InGeHSe$_4$ in P2, element: Se | r2SCAN meta-GGA | mean screening shift of Se 3d5/2 0.54 eV
TiH$_2$Se$_4$ in P2$_1$, element: Se | r2SCAN meta-GGA | mean screening shift of Se 3d5/2 0.60 eV
CaSeO2 in P1, element: Se | r2SCAN meta-GGA | mean screening shift of Se 3d5/2 1.25 eV
Al2GeSe3Br2 in P-3m1, element: Se | r2SCAN meta-GGA | mean screening shift of Se 3d5/2 0.73 eV